Computed values

Task: estimate the DFT (PBEsol) result for PbSnSeTe (R3m) (at 1 GPa) (remark: doubtful: the gap is so narrow that the bands may be crossed or inverted).
Answer: calculated smallest direct gap 0.115 eV

Task: estimate the HSE06@PBE result for ordered SrHf₀.₅Zr₀.₅O₃ (I4/m, #87).
Answer: calculated smallest direct gap 5.704 eV

Q: What does GW (G0W0@LDA) give for tetragonal PbTiO₃ (P4mm, #99) (biaxially strained by +1% in the (001) plane, cell otherwise fixed)?
A: The calculated smallest direct gap is 4.465 eV.

Q: What does DFT (PBEsol) give for ordered In₀.₅Al₁.₅O₃ (R3, #146)?
A: The calculated smallest direct gap is 3.720 eV.

Task: estimate the DFT (PBEsol) result for ScCu₃Ga₂O₆ (C2/m, #12).
Answer: calculated smallest direct gap 1.468 eV

In experiments on unstrained AuTeI (P21/c), the optical gap is 0.9 eV (approximate value, spectral reflectance).
Task: estimate the DFT-LDA result for AuTeI (P21/c) (-3% biaxial strain in the (010) plane).
Answer: calculated smallest direct gap 0.606 eV

Q: What does rev-vdW-DF2 give for CaSnCl₄ (P4/nmm, #129) (at p = 2 GPa)?
A: The calculated smallest direct gap is 3.048 eV.

Task: estimate the GFN1-xTB (tight binding) result for ordered Hf₀.₂₅Ti₀.₇₅O₂ (Cm, #8) (+2.4% isotropic strain within the (010) plane).
Answer: calculated smallest direct gap 2.084 eV